First-principles data

CaCu4Zn (F-43m)
functional: r2SCAN
formation energy per atom: -0.10 eV/atom